Simulation summary

According to HISS, O_i point defect near the interface of a-ZrO2 on a-Al2O3 (host a-Al2O3, depth from interface 2: 5.1 Å, bonded neighbors: 2 O at q = +2, 3 Al at q = -2) (remark: one site in one model; the defect moves or rebonds away from this site; its depth differs with its charge; the same calculation in HSE06 missed its lab check) has a transition level above valence band of amorphous ZrO2 (+2/0) of 1.56 eV.